Calculated properties

PBEsol predicts that a single Mo adatom on In-substituted Ru(0001) (In in 1/4 of the top layer) (remark: the added element's arrangement is assumed) has a distance to the closest Ru atom at the transition state for the easiest surface hop of 2.14 Å, a height above the topmost atom of the clean surface at the saddle point of the lowest-barrier hop of 1.14 Å, a net atomic charge from Bader analysis at the saddle of the easiest hop of 0.38 e and a Hirshfeld spin moment (absolute value) of the diffusing adatom at the top of the lowest hopping barrier of 0.00 μ_B.

r²SCAN+rVV10 predicts that one Ru atom adsorbed on two epitaxial Ru monolayers constrained to the in-plane lattice of their Ir(111) substrate (remark: the added element's arrangement is assumed) has a d_min(adatom–Ru) at the lowest-energy adsorption site of 2.37 Å, an adatom z coordinate at its ground-state site, with the clean surface's topmost atom at z = 0 of 1.66 Å, a Bader charge at the preferred adsorption site of -0.08 e, an absolute Hirshfeld spin moment of the adatom at its most stable site of 0.00 μ_B and an energy in the hcp hollow less that in the fcc hollow of -0.505 eV.

rev-vdW-DF2 gives an individual Rh atom on an uncovered RuAl(110) substrate a d_min(adatom–Ru) at the lowest-energy adsorption site of 2.41 Å, an adatom z coordinate at its ground-state site, with the clean surface's topmost atom at z = 0 of 1.75 Å, a Bader charge at the preferred adsorption site of -0.66 e and an absolute Hirshfeld spin moment of the adatom at its most stable site of 0.00 μ_B.

PBEsol predicts that Cu on Rh(111)-supported pseudomorphic bilayer Ru (one adatom) (remark: the added element's arrangement is assumed) has a distance to the closest Ru atom at the transition state for the easiest surface hop of 2.43 Å, a height above the topmost atom of the clean surface at the saddle point of the lowest-barrier hop of 1.98 Å, a net atomic charge from Bader analysis at the saddle of the easiest hop of 0.06 e and a Hirshfeld spin moment (absolute value) of the diffusing adatom at the top of the lowest hopping barrier of 0.00 μ_B.